Calculated properties

## a free-standing (001) film of 6 cation layers cut from polar orthorhombic (Pca21) HfO2, polar axis c, in-plane lattice relaxed, with areas as cut, with 1 × (OH⁻ added on the positive face and H⁺ added on the negative face) per 26 Å² cell
r2SCAN+rVV10 results
remark: not checked against measurements
Δd_1,2/d_bulk (cation layers counted from the positive-polarization face): -3.9 %
Δd_2,3/d_bulk (cation layers counted from the positive-polarization face): -0.2 %
Δd_3,4/d_bulk (cation layers counted from the positive-polarization face): -0.3 %
Δd_4,5/d_bulk (cation layers counted from the positive-polarization face): 0.6 %
Δd_5,6/d_bulk (cation layers counted from the positive-polarization face): -1.2 %